With rev-vdW-DF2//r²SCAN+rVV10, we obtain for the reaction O-H* + O-Hf(NMe2)3* → (O)2Hf(NMe2)2* + HNMe2 (later ligand exchange; following O-H* + Hf(NMe2)4 → O-Hf(NMe2)3* + HNMe2; the grafted Hf is bonded to one O and one OH of the surface) on amorphous HfO$_{2}$ with 6.7 OH/nm² (1.19 nm² surface cell) (remark: not checked against measurements; one patch of a glass that a learned potential made) an overall reaction energy, products separated of -0.17 eV, an energy of reaction to the separated products, best of the sites examined of -0.20 eV, a reaction energy to the adsorbed products, before desorption of -0.72 eV and a desorption energy of the gaseous product of 0.55 eV.
Calculations on the surface reaction CH$_{2}$OH_ads → HCHO_ads + H_ads on single-crystal Mo(111) with r²SCAN+rVV10//rev-vdW-DF2 (remark: the same calculation in rev-vdW-DF2 missed its lab check) yield a transition-state energy relative to the adsorbed reactant of 0.50 eV.
Calculations on the dissociation of adsorbed Ta(NH$_{3}$)F$_{2}$ to adsorbed TaF$_{2}$ and NH$_{3}$ on N-terminated ε-TaN(10-11) with r²SCAN+rVV10//rev-vdW-DF2 (remark: the same calculation in rev-vdW-DF2 missed its lab check; the barrier may be too low, as DFT didn't follow the whole path) yield a transition-state energy relative to the adsorbed reactant of 0.42 eV.
With r²SCAN+rVV10, we obtain for a single Ti atom adsorbed on TiN(111) with a complete O overlayer at the bulk-continuation N sites (remark: an idealized termination) a shortest distance to an O atom at the most stable adsorption site of 1.90 Å, a h$_{ad}$ at the global-minimum site (zero at the clean surface's outermost atom) of 1.06 Å, a q$_{Bader}$ at the most stable adsorption site of 1.64 e and an abs(m$_{s}$) of the adatom from Hirshfeld partitioning, lowest-energy adsorption site of 0.93 Bohr magnetons.
With LAK ΔSCF on r²SCAN geometries, we obtain for a Ga atom (with a share of the trapped electrons; neighbours O at 1.87, 1.87 and 1.97 Å; nearest metal Zn at 2.55 Å; 1.53 Å from the defect) at an O vacancy (charge 0; the missing O was bonded to 1 In, 1 Ga and 1 Zn; nearest metals Ga at 1.5 Å, Zn at 1.6 Å, In at 2.2 Å, Zn at 3.3 Å and Zn at 3.4 Å) in amorphous In-Ga-Zn oxide (In:Ga:Zn = 2:1:2) (remark: not checked against measurements; a learned potential made the glass) a Ga 2p chemical shift in binding energy, referenced to the average of all Ga sites in the defect-free film of -0.42 eV.
With transition-state theory on CCSD(T)//PBE0-D3(BJ) with Lindemann falloff, we obtain for the gas-phase reaction cyclo[CH(SiI3)CHCHCHCH] → cyclo[C(SiI2)CHCHCHCH] + HI (remark: the same calculation in ωB97M-V missed its lab check on main-group rates) a common logarithm of the gas-phase rate coefficient in s⁻¹ at 300 °C, N$_{2}$ pressure 100 Pa of -11.5.
Calculations on the gas-phase ligand exchange TaI5 + AlH3 → TaHI4 + AlH2I with ωB97M-V//ωB97X-D3(BJ) (remark: not checked against measurements) yield an enthalpy of the singlet transition state for step 2 of 2 relative to the separated reactants at 298 K of -104.5 kJ/mol.
With HSE06 on r²SCAN geometries, we obtain for an O atom (bonded to 2 In and 1 Zn; 2.42 Å from the defect) at an O vacancy (charge +2; the missing O was bonded to 3 In; nearest metals In at 2.3 Å, In at 2.5 Å, In at 2.7 Å, In at 3.2 Å and Ga at 3.5 Å) in amorphous InGaZnO4 (cooled at 270 K/ps) (remark: such values missed their lab check; a learned potential made the glass) a ¹⁷O NMR quadrupolar coupling parameter C_Q of 6.67 MHz.
Calculations on the isolated neutral Ar–Zr diatomic system (lowest state found, head-on (180° c.m. scattering), c.m. energies) with scalar-relativistic LDA (remark: not checked against measurements) yield a closest-approach distance at 1000 eV of 0.548 Å and a closest-approach distance at 3000 eV of 0.3754 Å.
With DFT (LDA), we obtain for w-Ga$_{0.75}$Sc$_{0.25}$N:Al with Al at 50% of cation sites (0 GPa, Al$_{24}$Sc$_{12}$Ga$_{12}$N$_{48}$ quasirandom supercell, single configuration) (remark: not checked against measurements) a low-frequency dielectric constant for E ⊥ c, clamped cell of 9.83 and a low-frequency dielectric constant for E ∥ c, clamped cell of 12.71.
Calculations on TiBr$_{4}$* + H* → TiBr$_{3}$* + HBr* on Al-terminated Al$_{3}$Ti(110) with RPBE//rev-vdW-DF2 (remark: the program warned about an electronic state; only an estimate, as no saddle converged) yield an E$_{a}$ relative to separately adsorbed reactants of 1.40 eV.
With optB88-vdW//rev-vdW-DF2, we obtain for *RuHF₄ + *H → *RuF₄ + *H₂ on Ru(0001) (remark: the same calculation in rev-vdW-DF2 missed its lab check; a much lower path may exist; DFT didn't follow the whole path) an E$_{a}$ relative to separately adsorbed reactants of 1.23 eV.